DFT results

| Crystal | Case | Theory | Remark | Result |
|---|---|---|---|---|
| In-Ga-O in the amorphous phase (In:Ga at. ratio 1:5) | mean spectrum of 8 random O atoms, no defects, quench #2, broadening = 1 eV, energy calibrated to expt. ZnO peak | LAK with a full core hole on r²SCAN geometries | such values missed their lab check; a learned potential made the glass | O K-edge absorption threshold (taken at a cross-section of 0.25 Mb) 532.45 eV; normalized first moment of the O K-edge XAS spectrum over 528–548 eV 538.82 eV; photon energy of the 1st of 2 absorption maxima at the oxygen K edge 534.6 eV; energy of the 2nd of 2 peaks in the O K-edge XANES 539.0 eV |
| amorphous InGaZnO4 (cooled at 3 K/ps) | O atom (neighbours Ga at 1.80 Å (which has 4 O), Zn at 1.94 Å (4 O), Zn at 1.99 Å (5 O); 3.3 Å from the defect) at an O vacancy (charge 0; the missing O was bonded to 2 In, 1 Ga and 1 Zn; nearest metals Ga at 1.5 Å, Zn at 1.8 Å, In at 2.0 Å, In at 2.5 Å and Zn at 3.3 Å), 1 eV broadening, energy scale calibrated to ZnO's measured peak | r²SCAN with a full core hole | such values missed their lab check; a learned potential made the glass | O K-edge absorption threshold (taken at a cross-section of 0.25 Mb) 531.96 eV; normalized first moment of the O K-edge XAS spectrum over 528–548 eV 538.75 eV; photon energy of the 1st of 3 absorption maxima at the oxygen K edge 534.5 eV; energy of the 2nd of 3 peaks in the O K-edge XANES 538.1 eV; oxygen K-edge NEXAFS peak position (3rd peak out of 3) 544.0 eV |
| In-Ga-Zn oxide (amorphous, 1:2:1 metal atomic ratio) | O atom (neighbours Ga at 1.84 Å (which has 4 O), Ga at 1.88 Å (5 O), In at 2.18 Å (5 O)), no defects, quench #5, broadening = 1 eV, energy calibrated to expt. ZnO peak | LAK with a full core hole on r²SCAN geometries | such values missed their lab check; a learned potential made the glass | O K-edge absorption threshold (taken at a cross-section of 0.25 Mb) 531.92 eV; normalized first moment of the O K-edge XAS spectrum over 528–548 eV 538.61 eV; photon energy of the 1st of 4 absorption maxima at the oxygen K edge 532.9 eV; energy of the 2nd of 4 peaks in the O K-edge XANES 535.8 eV; oxygen K-edge NEXAFS peak position (3rd peak out of 4) 538.0 eV; energy of the 4th of 4 peaks in the oxygen K-edge X-ray absorption spectrum 545.5 eV |
| In-Ga-Zn oxide (amorphous, 2:3:1 metal atomic ratio) | O atom (neighbours Ga at 1.83 Å (which has 4 O), In at 2.07 Å (6 O), In at 2.19 Å (5 O)), no defects, quench #6, broadening = 1 eV, energy calibrated to expt. ZnO peak | r²SCAN with a full core hole | such values missed their lab check; a learned potential made the glass | O K-edge absorption threshold (taken at a cross-section of 0.25 Mb) 531.74 eV; normalized first moment of the O K-edge XAS spectrum over 528–548 eV 538.63 eV; photon energy of the 1st of 5 absorption maxima at the oxygen K edge 533.5 eV; energy of the 2nd of 5 peaks in the O K-edge XANES 534.8 eV; oxygen K-edge NEXAFS peak position (3rd peak out of 5) 538.7 eV; energy of the 4th of 5 peaks in the oxygen K-edge X-ray absorption spectrum 541.5 eV |
| In-Zn-O in the amorphous phase (In:Zn at. ratio 1:3) | O atom (neighbours Zn at 1.89 Å (which has 4 O), Zn at 1.93 Å (4 O), Zn at 2.09 Å (4 O), In at 2.11 Å (5 O)), no defects, quench #6, broadening = 1 eV, energy calibrated to expt. ZnO peak | r²SCAN with a full core hole | such values missed their lab check; a learned potential made the glass | O K-edge absorption threshold (taken at a cross-section of 0.25 Mb) 531.94 eV; normalized first moment of the O K-edge XAS spectrum over 528–548 eV 538.96 eV; photon energy of the 1st of 3 absorption maxima at the oxygen K edge 534.0 eV; energy of the 2nd of 3 peaks in the O K-edge XANES 538.9 eV; oxygen K-edge NEXAFS peak position (3rd peak out of 3) 543.2 eV |
| Ga-Zn-O in the amorphous phase (Ga:Zn at. ratio 1:1) | O atom (neighbours Ga at 1.81 Å (which has 4 O), Zn at 1.91 Å (4 O), Zn at 1.96 Å (4 O); 2.28 Å from the defect) at an O vacancy (charge +2; the missing O was bonded to 2 Ga and 1 Zn; nearest metals Ga at 2.0 Å, Ga at 2.1 Å, Zn at 2.1 Å, Ga at 2.2 Å and Ga at 3.2 Å), convolved with a 1 eV broadening function, energies calibrated on the observed peak of ZnO | LAK with a full core hole on r²SCAN geometries | such values missed their lab check; a learned potential made the glass; includes a lasting rearrangement of the glass | O K-edge absorption threshold (taken at a cross-section of 0.25 Mb) 531.87 eV; normalized first moment of the O K-edge XAS spectrum over 528–548 eV 538.57 eV; photon energy of the 1st of 2 absorption maxima at the oxygen K edge 535.7 eV; energy of the 2nd of 2 peaks in the O K-edge XANES 542.7 eV |
| In-Zn-O in the amorphous phase (In:Zn at. ratio 1:1) | O atom (neighbours Zn at 1.93 Å (which has 3 O), In at 2.19 Å (6 O), In at 2.20 Å (6 O), In at 2.32 Å (5 O); 2.56 Å from the defect) at an O vacancy (charge +2; the missing O was bonded to 2 In and 2 Zn; nearest metals Zn at 2.4 Å, In at 2.5 Å, Zn at 2.7 Å, In at 2.8 Å and Zn at 2.9 Å), convolved with a 1 eV broadening function, energies calibrated on the observed peak of ZnO | r²SCAN with a full core hole | such values missed their lab check; a learned potential made the glass | O K-edge absorption threshold (taken at a cross-section of 0.25 Mb) 531.42 eV; normalized first moment of the O K-edge XAS spectrum over 528–548 eV 538.47 eV; photon energy of the 1st of 6 absorption maxima at the oxygen K edge 533.0 eV; energy of the 2nd of 6 peaks in the O K-edge XANES 534.9 eV; oxygen K-edge NEXAFS peak position (3rd peak out of 6) 536.8 eV; energy of the 4th of 6 peaks in the oxygen K-edge X-ray absorption spectrum 539.0 eV |
| amorphous Ga-Zn oxide (Ga:Zn = 2:1) | O atom (neighbours Ga at 1.85 Å (which has 4 O), Ga at 1.86 Å (4 O), Zn at 1.99 Å (4 O)), defect-free, quenched sample 8, 1 eV broadening, energy scale calibrated to ZnO's measured peak | r²SCAN with a full core hole | such values missed their lab check; a learned potential made the glass | O K-edge absorption threshold (taken at a cross-section of 0.25 Mb) 532.44 eV; normalized first moment of the O K-edge XAS spectrum over 528–548 eV 538.65 eV; photon energy of the 1st of 3 absorption maxima at the oxygen K edge 534.1 eV; energy of the 2nd of 3 peaks in the O K-edge XANES 538.4 eV; oxygen K-edge NEXAFS peak position (3rd peak out of 3) 540.3 eV |
| amorphous In-Ga-Zn oxide (In:Ga:Zn = 2:1:3) | O atom (neighbours Zn at 2.01 Å (which has 4 O), Zn at 2.04 Å (5 O), In at 2.12 Å (5 O), In at 2.15 Å (5 O); 2.12 Å from the defect) at an O vacancy (charge +2; the missing O was bonded to 1 In, 1 Ga and 2 Zn; nearest metals Zn at 1.8 Å, In at 2.1 Å, Zn at 2.5 Å, Ga at 2.7 Å and Zn at 3.1 Å), 1 eV broadening, energy scale calibrated to ZnO's measured peak | LAK with a full core hole on r²SCAN geometries | such values missed their lab check; a learned potential made the glass; includes a lasting rearrangement of the glass | O K-edge absorption threshold (taken at a cross-section of 0.25 Mb) 531.17 eV; normalized first moment of the O K-edge XAS spectrum over 528–548 eV 538.71 eV; photon energy of the 1st of 5 absorption maxima at the oxygen K edge 532.3 eV; energy of the 2nd of 5 peaks in the O K-edge XANES 534.1 eV; oxygen K-edge NEXAFS peak position (3rd peak out of 5) 538.3 eV; energy of the 4th of 5 peaks in the oxygen K-edge X-ray absorption spectrum 543.5 eV |
| In-Zn-O in the amorphous phase (In:Zn at. ratio 5:1) | O atom (neighbours In at 2.12 Å (which has 5 O), In at 2.17 Å (5 O), In at 2.22 Å (6 O)), no defects, quench #6, broadening = 1 eV, energy calibrated to expt. ZnO peak | r²SCAN with half a core hole | such values missed their lab check; a learned potential made the glass | O K-edge absorption threshold (taken at a cross-section of 0.25 Mb) 531.13 eV; normalized first moment of the O K-edge XAS spectrum over 528–548 eV 537.86 eV; photon energy of the 1st of 2 absorption maxima at the oxygen K edge 533.3 eV; energy of the 2nd of 2 peaks in the O K-edge XANES 538.9 eV |
| In-Ga-O in the amorphous phase (In:Ga at. ratio 1:1) | O atom (neighbours Ga at 1.79 Å (which has 4 O), In at 2.11 Å (5 O), In at 2.12 Å (6 O)), no defects, quench #5, broadening = 1 eV, energy calibrated to expt. ZnO peak | r²SCAN with half a core hole | such values missed their lab check; a learned potential made the glass | O K-edge absorption threshold (taken at a cross-section of 0.25 Mb) 531.90 eV; normalized first moment of the O K-edge XAS spectrum over 528–548 eV 538.75 eV; photon energy of the 1st of 4 absorption maxima at the oxygen K edge 534.0 eV; energy of the 2nd of 4 peaks in the O K-edge XANES 536.6 eV; oxygen K-edge NEXAFS peak position (3rd peak out of 4) 538.4 eV; energy of the 4th of 4 peaks in the oxygen K-edge X-ray absorption spectrum 541.2 eV |
| In-Ga-O in the amorphous phase (In:Ga at. ratio 3:1) | O atom (of a hydroxyl; neighbours Ga at 2.05 Å (which has 6 O), In at 2.15 Å (6 O); H at 0.973 Å; 0.97 Å from the defect) at interstitial H (charge +1; as a hydroxyl; nearest metals Ga at 2.2 Å, In at 2.6 Å, In at 3.0 Å, Ga at 3.1 Å and In at 3.2 Å), convolved with a 1 eV broadening function, energies calibrated on the observed peak of ZnO | r²SCAN with a full core hole | such values missed their lab check; a learned potential made the glass | O K-edge absorption threshold (taken at a cross-section of 0.25 Mb) 533.07 eV; normalized first moment of the O K-edge XAS spectrum over 528–548 eV 539.40 eV; photon energy of the 1st of 4 absorption maxima at the oxygen K edge 535.7 eV; energy of the 2nd of 4 peaks in the O K-edge XANES 538.2 eV; oxygen K-edge NEXAFS peak position (3rd peak out of 4) 541.5 eV; energy of the 4th of 4 peaks in the oxygen K-edge X-ray absorption spectrum 546.8 eV |
| In-Ga-Zn oxide (amorphous, 2:2:1 metal atomic ratio) | O atom (of a hydroxyl; neighbours Ga at 2.08 Å (which has 5 O), In at 2.23 Å (6 O), In at 2.33 Å (5 O); H at 0.973 Å; 0.97 Å from the defect) at interstitial H (charge +1; as a hydroxyl; nearest metals Ga at 2.5 Å, In at 2.7 Å, Ga at 2.8 Å, Zn at 2.8 Å and In at 2.9 Å), convolved with a 1 eV broadening function, energies calibrated on the observed peak of ZnO | r²SCAN with a full core hole | such values missed their lab check; a learned potential made the glass | O K-edge absorption threshold (taken at a cross-section of 0.25 Mb) 533.91 eV; normalized first moment of the O K-edge XAS spectrum over 528–548 eV 539.20 eV; photon energy of the 1st of 3 absorption maxima at the oxygen K edge 536.3 eV; energy of the 2nd of 3 peaks in the O K-edge XANES 538.8 eV; oxygen K-edge NEXAFS peak position (3rd peak out of 3) 540.5 eV |
| amorphous In-Ga-Zn oxide (In:Ga:Zn = 5:1:6) | O atom (neighbours In at 2.06 Å (which has 5 O), In at 2.07 Å (6 O), In at 2.11 Å (6 O)), defect-free, quenched sample 6, 1 eV broadening, energy scale calibrated to ZnO's measured peak | LAK with a full core hole on r²SCAN geometries | such values missed their lab check; a learned potential made the glass | O K-edge absorption threshold (taken at a cross-section of 0.25 Mb) 531.30 eV; normalized first moment of the O K-edge XAS spectrum over 528–548 eV 538.47 eV; photon energy of the 1st of 3 absorption maxima at the oxygen K edge 532.6 eV; energy of the 2nd of 3 peaks in the O K-edge XANES 537.4 eV; oxygen K-edge NEXAFS peak position (3rd peak out of 3) 545.2 eV |
| In-Zn-O in the amorphous phase (In:Zn at. ratio 2:1) | O atom (neighbours In at 2.07 Å (which has 5 O), In at 2.08 Å (6 O), In at 2.08 Å (5 O)), no defects, quench #5, broadening = 1 eV, energy calibrated to expt. ZnO peak | LAK with a full core hole on r²SCAN geometries | such values missed their lab check; a learned potential made the glass | O K-edge absorption threshold (taken at a cross-section of 0.25 Mb) 531.55 eV; normalized first moment of the O K-edge XAS spectrum over 528–548 eV 538.40 eV; photon energy of the 1st of 4 absorption maxima at the oxygen K edge 533.5 eV; energy of the 2nd of 4 peaks in the O K-edge XANES 536.7 eV; oxygen K-edge NEXAFS peak position (3rd peak out of 4) 539.6 eV; energy of the 4th of 4 peaks in the oxygen K-edge X-ray absorption spectrum 544.2 eV |
| In-Zn-O in the amorphous phase (In:Zn at. ratio 1:5) | O atom (neighbours In at 2.01 Å (which has 4 O), Zn at 2.01 Å (4 O), Zn at 2.12 Å (4 O), Zn at 2.27 Å (4 O); 2.29 Å from the defect) at an O vacancy (charge 0; the missing O was bonded to 1 In and 3 Zn; nearest metals Zn at 1.7 Å, Zn at 1.9 Å, Zn at 2.0 Å, In at 2.6 Å and Zn at 3.1 Å), convolved with a 1 eV broadening function, energies calibrated on the observed peak of ZnO | r²SCAN with half a core hole | such values missed their lab check; a learned potential made the glass; it may ionize in a larger cell | O K-edge absorption threshold (taken at a cross-section of 0.25 Mb) 530.32 eV; normalized first moment of the O K-edge XAS spectrum over 528–548 eV 538.21 eV; photon energy of the 1st of 4 absorption maxima at the oxygen K edge 531.5 eV; energy of the 2nd of 4 peaks in the O K-edge XANES 534.2 eV; oxygen K-edge NEXAFS peak position (3rd peak out of 4) 536.9 eV; energy of the 4th of 4 peaks in the oxygen K-edge X-ray absorption spectrum 540.6 eV |
| Ga-Zn-O in the amorphous phase (Ga:Zn at. ratio 1:5) | O atom (neighbours Zn at 1.95 Å (which has 3 O), Zn at 1.97 Å (4 O), Zn at 2.02 Å (4 O), Zn at 2.02 Å (4 O); 2.99 Å from the defect) at an O vacancy (charge 0; the missing O was bonded to 2 Ga and 1 Zn; nearest metals Ga at 1.5 Å, Ga at 1.5 Å, Zn at 2.1 Å, Zn at 3.0 Å and Zn at 3.4 Å), convolved with a 1 eV broadening function, energies calibrated on the observed peak of ZnO | r²SCAN with half a core hole | such values missed their lab check; a learned potential made the glass | O K-edge absorption threshold (taken at a cross-section of 0.25 Mb) 531.65 eV; normalized first moment of the O K-edge XAS spectrum over 528–548 eV 538.97 eV; photon energy of the 1st of 4 absorption maxima at the oxygen K edge 534.9 eV; energy of the 2nd of 4 peaks in the O K-edge XANES 537.0 eV; oxygen K-edge NEXAFS peak position (3rd peak out of 4) 538.2 eV; energy of the 4th of 4 peaks in the oxygen K-edge X-ray absorption spectrum 542.9 eV |
| In-Ga-Zn oxide (amorphous, 2:1:1 metal atomic ratio) | O atom (neighbours In at 2.04 Å (which has 4 O), In at 2.12 Å (5 O), In at 2.21 Å (6 O), In at 2.35 Å (6 O)), no defects, quench #6, broadening = 1 eV, energy calibrated to expt. ZnO peak | r²SCAN with a full core hole | such values missed their lab check; a learned potential made the glass | O K-edge absorption threshold (taken at a cross-section of 0.25 Mb) 531.49 eV; normalized first moment of the O K-edge XAS spectrum over 528–548 eV 538.33 eV; photon energy of the 1st of 2 absorption maxima at the oxygen K edge 533.8 eV; energy of the 2nd of 2 peaks in the O K-edge XANES 537.7 eV |
| am-Ga2O3 | O atom (neighbours Ga at 1.83 Å (which has 4 O), Ga at 1.85 Å (4 O), Ga at 1.86 Å (5 O); 2.79 Å from the defect) at an O vacancy (charge +2; the missing O was bonded to 2 Ga; nearest metals Ga at 2.5 Å, Ga at 2.9 Å, Ga at 3.2 Å, Ga at 3.4 Å and Ga at 3.6 Å), convolved with a 1 eV broadening function, energies calibrated on the observed peak of ZnO | r²SCAN with a full core hole | such values missed their lab check; a learned potential made the glass; includes a lasting rearrangement of the glass | O K-edge absorption threshold (taken at a cross-section of 0.25 Mb) 533.46 eV; normalized first moment of the O K-edge XAS spectrum over 528–548 eV 538.98 eV; photon energy of the 1st of 3 absorption maxima at the oxygen K edge 535.0 eV; energy of the 2nd of 3 peaks in the O K-edge XANES 537.4 eV; oxygen K-edge NEXAFS peak position (3rd peak out of 3) 541.3 eV |
| amorphous In-Ga-Zn oxide (In:Ga:Zn = 3:2:1) | O atom (of a hydroxyl; neighbours Ga at 1.90 Å (which has 4 O), In at 2.21 Å (6 O); H at 0.976 Å; 0.98 Å from the defect) at interstitial H (charge +1; as a hydroxyl; nearest metals Ga at 2.4 Å, Ga at 2.7 Å, In at 2.8 Å, Ga at 3.1 Å and Ga at 3.4 Å), 1 eV broadening, energy scale calibrated to ZnO's measured peak | r²SCAN with a full core hole | such values missed their lab check; a learned potential made the glass | O K-edge absorption threshold (taken at a cross-section of 0.25 Mb) 533.95 eV; normalized first moment of the O K-edge XAS spectrum over 528–548 eV 539.31 eV; photon energy of the 1st of 2 absorption maxima at the oxygen K edge 536.4 eV; energy of the 2nd of 2 peaks in the O K-edge XANES 538.5 eV |
| amorphous In-Ga-Zn oxide (In:Ga:Zn = 2:1:2) | O atom (neighbours Zn at 1.91 Å (which has 4 O), Ga at 1.94 Å (5 O), Ga at 1.97 Å (5 O), Zn at 2.25 Å (5 O)), defect-free, quenched sample 6, 1 eV broadening, energy scale calibrated to ZnO's measured peak | r²SCAN with a full core hole | such values missed their lab check; a learned potential made the glass | O K-edge absorption threshold (taken at a cross-section of 0.25 Mb) 532.54 eV; normalized first moment of the O K-edge XAS spectrum over 528–548 eV 539.13 eV; photon energy of the 1st of 2 absorption maxima at the oxygen K edge 534.2 eV; energy of the 2nd of 2 peaks in the O K-edge XANES 540.7 eV |
| am-In2O3 | O atom (of a hydroxyl; neighbours In at 2.11 Å (which has 6 O), In at 2.20 Å (6 O), In at 2.33 Å (6 O); H at 0.974 Å; 0.97 Å from the defect) at interstitial H (charge +1; as a hydroxyl; nearest metals In at 2.5 Å, In at 2.6 Å, In at 2.6 Å, In at 3.0 Å and In at 3.4 Å), convolved with a 1 eV broadening function, energies calibrated on the observed peak of ZnO | LAK with a full core hole on r²SCAN geometries | such values missed their lab check; a learned potential made the glass | O K-edge absorption threshold (taken at a cross-section of 0.25 Mb) 533.98 eV; normalized first moment of the O K-edge XAS spectrum over 528–548 eV 539.18 eV; photon energy of the 1st of 2 absorption maxima at the oxygen K edge 536.2 eV; energy of the 2nd of 2 peaks in the O K-edge XANES 541.9 eV |
| In-Zn-O in the amorphous phase (In:Zn at. ratio 1:2) | mean spectrum of 8 random O atoms, no defects, quench #2, broadening = 1 eV, energy calibrated to expt. ZnO peak | r²SCAN with a full core hole | such values missed their lab check; a learned potential made the glass | O K-edge absorption threshold (taken at a cross-section of 0.25 Mb) 531.79 eV; normalized first moment of the O K-edge XAS spectrum over 528–548 eV 538.42 eV; photon energy of the 1st of 2 absorption maxima at the oxygen K edge 533.7 eV; energy of the 2nd of 2 peaks in the O K-edge XANES 537.4 eV |
| In-Ga-Zn oxide (amorphous, 1:3:2 metal atomic ratio) | O atom (neighbours Zn at 1.92 Å (which has 4 O), Zn at 2.03 Å (4 O), In at 2.05 Å (4 O)), no defects, quench #7, broadening = 1 eV, energy calibrated to expt. ZnO peak | r²SCAN with half a core hole | such values missed their lab check; a learned potential made the glass | O K-edge absorption threshold (taken at a cross-section of 0.25 Mb) 531.22 eV; normalized first moment of the O K-edge XAS spectrum over 528–548 eV 538.28 eV; photon energy of the 1st of 3 absorption maxima at the oxygen K edge 534.2 eV; energy of the 2nd of 3 peaks in the O K-edge XANES 538.0 eV; oxygen K-edge NEXAFS peak position (3rd peak out of 3) 544.3 eV |